DFT results

Calculations on CeYbCuTe$_3$ (space group Cmcm) with r²SCAN+rVV10 yield a principal EFG component V$_{zz}$ at the Cu site of -0.84 ×10²¹ V/m², a η of the EFG at Cu of 0.40, a size of the Cu NMR quadrupolar coupling C$_Q$ of 4.46 MHz and a highest pure quadrupole resonance frequency of copper of 2.29 MHz.

Calculations on MgVFe$_4$ (space group F-43m) with r²SCAN yield a λ at the reflectance dip of 490 nm and a reflectance at the dip of 55 %.

Calculations on CsK$_2$TcBr$_8$ (space group P2/m) with r²SCAN+rVV10 yield an electron effective mass m$_e$* along the a direction of 0.023 m_0, an electron m* (∥ b) of 28 m_0 and an effective electron mass along c* of 48 m_0.

With r²SCAN, we obtain for SrRu4Ge6 (space group I-42m) a distance between the nearest ruthenium and germanium atoms of 2.38 Å and a distance between the nearest strontium and ruthenium atoms of 3.21 Å.